{"compound": "Bi2SnS5", "space_group": "R-3m", "method": "r2SCAN+rVV10", "ρ [g/cm3]": 5.82, "formation energy with respect to competing phases [meV atom⁻¹]": 124, "cohesive energy (E_coh) [eV atom⁻¹]": 3.35}
{"compound": "CoMoF7", "space_group": "P-1", "method": "r2SCAN+U+rVV10", "ρ [g/cm3]": 4.11, "formation energy with respect to competing phases [meV atom⁻¹]": 10}
{"compound": "Ba4Ti3TaO12", "space_group": "P4/mmm", "method": "r²SCAN", "ρ [g/cm3]": 6.78, "formation energy with respect to competing phases [meV atom⁻¹]": 4, "cohesive energy (E_coh) [eV atom⁻¹]": 6.59, "electronic DOS g(EF) [per eV per atom]": 0.22}
{"compound": "Ba2HfNbTe6", "space_group": "Cm", "method": "r²SCAN", "ρ [g/cm3]": 6.22, "formation energy with respect to competing phases [meV atom⁻¹]": 65, "cohesive energy (E_coh) [eV atom⁻¹]": 4.29}
{"compound": "Sc3HfH8", "space_group": "I4/mmm", "method": "r²SCAN", "ρ [g/cm3]": 5.02, "formation energy with respect to competing phases [meV atom⁻¹]": 0, "cohesive energy (E_coh) [eV atom⁻¹]": 3.81, "electronic DOS g(EF) [per eV per atom]": 0.20}
{"compound": "BaSrGe", "space_group": "Pnma", "method": "r²SCAN", "ρ [g/cm3]": 4.52, "formation energy with respect to competing phases [meV atom⁻¹]": -15, "cohesive energy (E_coh) [eV atom⁻¹]": 3.23}
{"compound": "Hf2Nb2Cu3", "space_group": "P6/mmm", "system": "without spin polarization", "method": "r²SCAN", "ρ [g/cm3]": 10.78, "cohesive energy (E_coh) [eV atom⁻¹]": 5.41, "electronic DOS g(EF) [per eV per atom]": 0.853}
{"compound": "Mg3MoN4", "space_group": "C2", "method": "r²SCAN", "ρ [g/cm3]": 4.55, "cohesive energy (E_coh) [eV atom⁻¹]": 4.63}